First-principles data

* AlInSe3, point defect V_{Se}⁰ (next to 1 Al) in a sheet, 45 atoms per supercell: HISS (remark: doubtful) ionization potential 6.90 eV
* GaIn5AsSb5 in No. 156, point defect Se_{As}, 1 out of 4: HSE06 calculated E_gap (HOMO-LUMO) 0.000 eV
* Ge5Si3 in No. 115, point defect In_{Ge} (site 3 of 3), 1 out of 20: rSCAN calculated maximum bandgap in the neighbourhood of the Fermi energy 0.291 eV, calculated E_gap (HOMO-LUMO) 0.000 eV
* Zn2Cu7, (10-10) film, slab thickness of about 12 Å: OFR2 average DOS within approximately ±0.2 eV of the Fermi level 0.359 states/eV per atom
* InScO in No. 166, (11-20) face, 10.3 Å thick film: LDA average DOS within approximately ±0.2 eV of the Fermi level 0.326 states/eV per atom
* Sc2PAs in P63/mmc, neutral Sc vacancy, 32-atom cell: PBEsol average DOS within approximately ±0.4 eV of the Fermi level 0.319 states/eV per atom
* PtCo2Ir in No. 166, (11-20) face, 7.9 Å thick film: HSE06 calculated VBM–CBM gap 0.00 eV
* GaIn5Mg4 in No. 123, (110) face, 9.1 Å thick film: HSE12s (remark: doubtful: it includes the strain energy of another functional's geometry) surface energy σ 0.60 J/m2
* Ti2Zr5N7 in No. 139, point defect Nb_{Ti}, doped with 10% niobium: GAM average DOS within approximately ±0.4 eV of the Fermi level 0.420 states/eV per atom
* NiPt3S8 in No. 166: r2SCAN+D3(BJ) E_form -0.46 eV/atom
* SnNb8 in No. 139: r2SCAN E_form -0.05 eV/atom
* SnPbSTe in No. 8, (010) face, 4.3 Å thick film: r2SCAN+rVV10 conduction band minimum below the vacuum level 3.36 eV